DFT results

Y5RhAu4(110) surface in P4/mmm, 9.9 Å slab / DFT (PBEsol) (remark: doubtful) / DOS within ~0.2 eV of EF: 0.742 states/eV per atom
Pd3CuGa2(110) surface in P4/mmm, 8.9 Å slab / r2SCAN meta-GGA / DOS within ~0.2 eV of EF: 0.371 states/eV per atom